P4/mmm MnIr(101) on P-31c Ti3O(10-10) was studied in r2SCAN+rVV10, where its work of separation equals 4.14 J/m², its shortest distance across equals 2.29 Å and its contact potential equals 1.80 eV. Within r2SCAN+rVV10, the TiN (001)–Co (0001) interface is found to have a work of separation of 2.66 J/m², a work of adhesion (at most twice the metal's surface energy) of 2.66 J/m², a contact angle of 87.6 degrees and a spacing of 2.11 Å. Within r2SCAN+rVV10, Imma BaPbO3 (001) grown on P-4m2 InGaAs2 (100) [zincblende (110)] is found to have a work of separation of 1.92 J/m², a shortest distance across of 1.82 Å and an interface dipole of 0.665 eV. P42/nmc Nb4O5(100) on Pn-3m Ag2O(110) was studied in r2SCAN+rVV10 (remark: this method failed a lab check: work of separation), where its work of separation equals 4.69 J/m².